crystal	symmetry	system	theory	remark	result
silicon carbide	P6₃mc	Be substituting for Si at the C-core basal-plane 30° Shockley partial, 4H polytype, Burgers vector 1/3⟨1-100⟩, line along ⟨11-20⟩, glide plane (0001), core structure: glide set, with its core atoms paired along the line, one defect per 12.3 Å of line	r2SCAN	-	distance from Be to its nearest atom (in the bulk, charge -2) 1.90 Å; Löwdin charge of Be (in the bulk, charge -2) 1.51 e
gallium(III) arsenide	F4̄3m	Be_Ga at the Ga core of the Lomer edge dislocation, Burgers vector 1/2⟨110⟩, line along ⟨110⟩, glide plane (001), core structure: 5/7 ring, one defect per 16.0 Å of line	r2SCAN	the crystal between the cell's cores is strongly sheared	distance from Be to its nearest atom (at the core, charge -1) 2.21 Å; Löwdin charge of Be (at the core, charge -1) 1.36 e; distance of its best site from the core's centre (charge -1) 9.2 Å; excess Voronoi volume of its best site in the clean core (charge -1) 1.5 %